Computed values

atomic O on the Si-terminated IrSi(011) surface, axes b < a < c, the most weakly bound atom of an adsorbed layer of 5.1 O atoms/nm² (4 per cell), with the others left on the surface, most stable site by rev-vdW-DF2 (remark: the layer reconstructs the surface, and other reconstructions may be lower; metastable, as a structure with a displaced host atom lies lower) → maximum host-atom displacement induced by all O atoms in the cell 1.80 angstrom, substrate distortion energy E_dist per cell from all oxygen atoms combined 3.02 eV
transition-state structure for F diffusing into Al3Sc(111) (Al/Sc termination), 1.1 F atoms/nm², between its most stable site on the surface and that up to 2.15 Å deep by rev-vdW-DF2 → largest host-lattice atomic displacement u_max 0.69 angstrom, deformation energy E_def of the host lattice 0.74 eV
TS for inward diffusion of N at Cu(100), 1.7 N atoms/nm², between its most stable site up to 2.15 Å deep and that 2.15 to 4.3 Å deep by rev-vdW-DF2 → largest host-lattice atomic displacement u_max 0.64 angstrom, deformation energy E_def of the host lattice 1.10 eV
interstitial H impurity in the subsurface of Mo(321) (stepped), the most weakly bound atom of an adsorbed layer of 14.4 H atoms/nm² (8 per cell), with the others left on the surface, most stable site up to 2.15 Å deep by rev-vdW-DF2 → maximum host-atom displacement induced by all H atoms in the cell 0.22 angstrom, substrate distortion energy E_dist per cell from all hydrogen atoms combined 0.68 eV
subsurface interstitial H under the Si-terminated C54-TiSi2(111) surface, axes a < b < c, 1.5 H atoms/nm², most stable site 2.15 to 4.3 Å deep by rev-vdW-DF2 (remark: the clean surface is partly reconstructed) → largest host-lattice atomic displacement u_max 0.18 angstrom, deformation energy E_def of the host lattice 0.21 eV
interstitial H impurity in the subsurface of Ir(211) (stepped), 1.4 H atoms/nm², most stable site up to 2.15 Å deep by rev-vdW-DF2 → largest host-lattice atomic displacement u_max 0.14 angstrom, deformation energy E_def of the host lattice 0.31 eV
B(ads) on the (Co,Si)-terminated (100) face of CoSi, 1.3 B atoms/nm², most stable site by rev-vdW-DF2 (remark: run without spin, though it may be magnetic) → largest host-lattice atomic displacement u_max 0.48 angstrom, deformation energy E_def of the host lattice 0.78 eV
interstitial H in the subsurface of Al/Ni-terminated NiAl(110), 1.4 H atoms/nm², most stable site 2.15 to 4.3 Å deep by rev-vdW-DF2 → largest host-lattice atomic displacement u_max 0.16 angstrom, deformation energy E_def of the host lattice 0.19 eV